low-density a-InGaZnO4 model with ρ = 4.75 g·cm⁻³, O atom (bonded to 2 Ga and 1 Zn; 2.77 Å from the defect) at an O vacancy holding one H (charge -1; as H on metal; the missing O was bonded to 1 Ga and 3 Zn; nearest metals Ga at 1.7 Å, Zn at 1.8 Å, Zn at 2.1 Å, Ga at 3.7 Å and In at 3.7 Å)
functional: LAK on r2SCAN geometries
remark: such values missed their lab check; a learned potential made the glass; it may ionize in a larger cell; metals trap two of the electrons, and in HSE06 such forms are almost never as stable as charge +1
quadrupole coupling C_Q of ¹⁷O: -4.64 MHz